Computed values

## iron tetraboride (FeB₄) (space group Pnnm, no. 58), gap: HSE06, wavelength: 450, period: 100, width: 30, height: 150
Meep, on r²SCAN results
extinction ratio of the wire grid at 450 nm: 25.3 dB
transmission of the wire grid at 450 nm: 75 %